Simulation summary

We ran rev-vdW-DF2 on selenium adatom on a free-standing trigonal-prismatic (2H) MoSe2 monolayer (remark: not checked against measurements) and found that its binding energy of the free neutral atom to the sheet (positive if bound) is 1.51 eV.
When O-precovered Mo(110) (10.7 O per nm²) with adsorbed HI (surface cell area 1.12 nm²) is calculated with RPBE//rev-vdW-DF2 (remark: the same calculation in rev-vdW-DF2 missed its lab check on clean surfaces; the layer has a lower arrangement that the search missed), the E_ads (negative if bound) is -0.23 eV.